Computed values

Pt(CH3)(CO)2(ads) on Pt(111) / rev-vdW-DF2 (remark: a ligand is bound by another atom than usual) / shortest platinum-platinum bond from adsorbate to surface 2.73 Å / nearest surface Pt distance from adsorbate C 2.04 Å / d_max(Pt-C) within the adsorbate 2.06 Å / d_max(C-H) within the adsorbate 1.10 Å / d_max(C-O) within the adsorbate 1.23 Å / Pt-O bond length of the adsorbed species 2.33 Å